{"compound": "CaAlSiN3", "space_group": "P21", "system": "(100) surface, 14.7 Å film", "method": "r²SCAN", "γ_surf [J/m2]": 1.62}
{"compound": "Ta3Mo4Cr", "space_group": "P4/mmm", "system": "(110) surface, 11.1 Å film", "method": "r²SCAN", "γ_surf [J/m2]": 2.87}
{"compound": "C2 N2 Ti3 V1", "space_group": "C2/m, no. 12", "system": "(010) facet, 7.5 Å thin film", "method": "mBEEF", "remark": "doubtful: it includes the strain energy of another functional's geometry", "γ_surf [J/m2]": 2.92}
{"compound": "As1 In1 Te1 Zn1", "space_group": "R3m, no. 160", "system": "(11-20) facet, 4.3 Å thin film", "method": "r²SCAN", "γ_surf [J/m2]": 0.37}
{"compound": "Au4 Ca2 Mg1 Sr1", "space_group": "R-3m, no. 166", "system": "(10-10) facet, 7.2 Å thin film", "method": "PET-OMAD-S (machine-learned potential)", "γ_surf [J/m2]": 0.69}
{"compound": "Y4InSe3", "space_group": "I4/mmm", "system": "(100) surface, 5.8 Å film", "method": "HSE06", "remark": "doubtful: it includes the strain energy of another functional's geometry", "γ_surf [J/m2]": 0.61}
{"compound": "Ba1 In1 Pd1 Sn2", "space_group": "I4mm, no. 107", "system": "(100) facet, 9.7 Å thin film", "method": "LDA", "remark": "doubtful: it includes the strain energy of another functional's geometry", "γ_surf [J/m2]": 0.89}
{"compound": "Rh3 Ti1 Zr2", "space_group": "Immm, no. 71", "system": "(001) facet, 21.9 Å thin film", "method": "GGA-PBEsol", "γ_surf [J/m2]": 1.69}
{"compound": "Co1 Ga2", "space_group": "Cmcm, no. 63", "system": "(001) facet, 17.2 Å thin film", "method": "HSE06", "remark": "doubtful: it includes the strain energy of another functional's geometry", "γ_surf [J/m2]": 1.44}
{"compound": "Ba1 In1 O5 Ta1", "space_group": "C2/c, no. 15", "system": "(110) facet, 11.0 Å thin film", "method": "HSE06", "γ_surf [J/m2]": 0.75}
{"compound": "Cu3 In2 Pd4", "space_group": "C2/m, no. 12", "system": "(001) facet, 15.9 Å thin film", "method": "OFR2", "remark": "doubtful: it includes the strain energy of another functional's geometry", "γ_surf [J/m2]": 1.50}
{"compound": "Ir2 Rh1 Sc4", "space_group": "R-3m, no. 166", "system": "(0001) facet, 21.9 Å thin film", "method": "GGA-PBEsol", "γ_surf [J/m2]": 1.17}
{"compound": "Au1 In2 Pd1", "space_group": "P-3m1, no. 164", "system": "(10-10) facet, 10.9 Å thin film", "method": "BEEF-vdW", "remark": "doubtful: it includes the strain energy of another functional's geometry", "γ_surf [J/m2]": 0.68}
{"compound": "Pd1 Pt1 Si2", "space_group": "Pmc21, no. 26", "system": "(010) facet, 18.0 Å thin film", "method": "GGA-PBEsol", "γ_surf [J/m2]": 2.24}
{"compound": "Ga2 Pt2 Sc1 Zn2", "space_group": "R-3m, no. 166", "system": "(0001) facet, 13.8 Å thin film", "method": "LDA (VWN)", "remark": "doubtful: it includes the strain energy of another functional's geometry", "γ_surf [J/m2]": 1.43}
{"compound": "Bi1 Cu1 Mn1 Se3", "space_group": "P21/m, no. 11", "system": "(100) facet, 15.1 Å thin film", "method": "LDA", "remark": "not the ground state; doubtful: it includes the strain energy of another functional's geometry", "γ_surf [J/m2]": 0.30}